baddeleyite-type hafnia, complex formed by a titanium atom occupying a hafnium lattice site and the hydrogen interstitial, spin-polarized, total moment 1 μB at charge state -2 and 2 μB at charge state -3 by DD-r²SCAN (remark: the pair isn't bound at some charges) -> total mass-weighted distortion ΔQ (-2/-3) 1.64 amu^½ Å, ΔR_max between charge states -2 and -3 0.15 angstrom
diamond cubic silicon (Fd-3m, #227), complex formed by a nitrogen substitutional and a sulfur substitutional, spin-polarized, total moment 0 μB at charge state +1 and 1 μB at charge state 0 by HISS (remark: depends on the cell's size) -> total mass-weighted distortion ΔQ (+1/0) 0.42 amu^½ Å, ΔR_max between charge states +1 and 0 0.02 angstrom
4H-silicon carbide, aluminum atom occupying a carbon lattice site, C_h site, net magnetic moment 2 μB when the charge is +1 and 1 μB when it is 0 by HSE (remark: the same atoms are lower as another defect; the spin is unsure) -> total mass-weighted distortion ΔQ (+1/0) 0.86 amu^½ Å, ΔR_max between charge states +1 and 0 0.08 angstrom